First-principles data

MgIr2Ga in P4/mmm, no. 123 | r²SCAN | states at the Fermi level 0.24 per eV per atom
LaCo6Sn6 in P6/mmm | r²SCAN | log moment slope with log volume 1.03 | hydrostatic bulk modulus 107 GPa